First-principles data

Compound  Space group  Method  Electron band mass [m0]
Rb2U3SnS8 (rubidium uranium tin sulfide)  R3m  r²SCAN+rVV10  3.30